First-principles data

compound  system  method  remark  base-10 logarithm of the reaction probability per incident gas molecule at 300 °C, if not blocked by the layer
Mo(CH2CHCHCH2)3(ads) → Mo(CH2CHCHCH2)2(CH2CHCHCH)(ads) + H(ads) on Mo(110) at an O precoverage of 11.4 nm⁻²  cell cross-section 1.75 nm^2  harmonic transition-state theory on rev-vdW-DF2  this method missed its lab check on clean surfaces' barriers; the layer has a lower arrangement that the search missed; a lower path may have been missed; any barrier to entering the layer is left out; may be too fast, as any rise to the separated fragments isn't counted  0.0
reaction Ir(CH2CHCHCH2)(Cp)* → Ir(CH2CHCHCH2)* + (Cp)* on Ir(111) precovered with 1.9 (Cp) per nm²  cell cross-section 1.61 nm^2  harmonic transition-state theory on optB88-vdW//rev-vdW-DF2  the same calculation in rev-vdW-DF2 missed its lab check on clean surfaces' barriers; the layer has a lower arrangement that the search missed; any barrier to entering the layer is left out; DFT didn't follow the whole path; may be too fast, as any rise to the separated fragments isn't counted  -3.7
the reaction Rh(Me-amd)(CO)2* → Rh(CO)2* + Me-amd* on Rh(111) precovered with 7.6 CO per nm²  1.57 nm² cell, Me-amd: N,N'-dimethylacetamidinate  harmonic transition-state theory on optB88-vdW//rev-vdW-DF2  the same calculation in rev-vdW-DF2 missed its lab check on clean surfaces' barriers; any barrier to entering the layer is left out; may be too fast, as any rise to the separated fragments isn't counted  0.0
dissociation of adsorbed HCOOH into adsorbed COOH and H on CH2CHCHCH2-precovered Ru(0001) (2.0 CH2CHCHCH2 per nm²)  cell cross-section 1.02 nm^2  harmonic transition-state theory on r²SCAN+rVV10//rev-vdW-DF2  the same calculation in rev-vdW-DF2 missed its lab check on clean surfaces' barriers; any barrier to entering the layer is left out  0.0